Ta2Ga2O2BrCl7 (space group P1) | HSE06 | calculated E_gap: 2.52 eV